DFT results

* Mg2TiRh4In [P4/mmm]: PET-OMat-S (machine-learned potential) volume 15.4 Å³/atom
* monoclinic F$_{4}$La$_{3}$Te$_{4}$Y [P2/m]: r2SCAN volume 27.5 Å³/atom